Computed values

r²SCAN run on Al6NiTb2 (I4/mmm, no. 139) (remark: 4f levels left out) finished: calculated electronic band gap = 0.00 eV
HSE06 run on SnPbTe2 (R3m, no. 160) finished: calculated electronic band gap = 0.83 eV